## Ga1 Hf3 Mn2 N1 (Imma, orthorhombic)
r²SCAN results
formation energy: -0.83 eV/atom

## Ca3 Mo1 O5 (P1, triclinic)
r²SCAN results
remark: the magnetic order is undecided
net magnetic moment: 0.22 μB/atom

## Ir2 Pt1 Ru1 W1 (P2₁/m, monoclinic)
r²SCAN results
density: 19.82 g/cm³
energy above competing phases: 26 meV/atom
cohesive energy: 7.12 eV/atom
states at Fermi level: 0.64 per eV per atom

## O5 Si1 Te1 (P2₁/c, monoclinic)
r2SCAN+rVV10 results
net magnetic moment: 0.00 μB/atom